LaAg5 in F-43m, neutral Ag vacancy (6-fold site), 24-atom cell | WC | DOS within ~0.4 eV of EF: 0.495 states/eV per atom
La2CoAl8 in P4/mmm, neutral Al-on-La antisite, 33-atom cell | DFT (PBEsol) | DOS within ~0.4 eV of EF: 0.402 states/eV per atom
ordered Hf0.2Zr0.8Zn in P4/mmm, no. 123 | DFT (PBEsol) | DOS within ~0.4 eV of EF: 0.497 states/eV per atom
CaLa3Pt2 in Pmc21, no. 26 | hybrid DFT (HSE06) | DOS within ~0.4 eV of EF: 0.738 states/eV per atom
CuMg2Sc in P4mm, no. 99, Cu_{Sc}^{×}, supercell size: 32 atoms | DFT (LDA) | DOS within ~0.4 eV of EF: 0.609 states/eV per atom
CrMnNb2 in P4/mmm, no. 123, V_{Mn}^{×}, supercell size: 32 atoms | hybrid DFT (HSE06) | DOS within ~0.4 eV of EF: 0.603 states/eV per atom
Al6CoCuPt4 in I4/mmm, no. 139 | BLYP | DOS within ~0.4 eV of EF: 0.347 states/eV per atom
La2IrGe3 in Fmmm | DFT (LDA) | DOS within ~0.4 eV of EF: 0.502 states/eV per atom
La2Pd4CuGa3 in P-4m2, neutral Ga-on-Pd antisite (site 2 of 3), 30-atom cell | HISS | DOS within ~0.4 eV of EF: 0.482 states/eV per atom
AlAuHf in P31m, no. 157 | MS-PBEl | DOS within ~0.4 eV of EF: 0.465 states/eV per atom
Ge3PdSr in I4mm, no. 107 | DFT (PBEsol) | DOS within ~0.4 eV of EF: 0.327 states/eV per atom
ordered CoGa0.25Al0.75 in Pmmm, no. 47, Ge_{Al} (site 2 of 2), sublattice concentration 1/12 | hybrid DFT (HSE06) | DOS within ~0.4 eV of EF: 0.360 states/eV per atom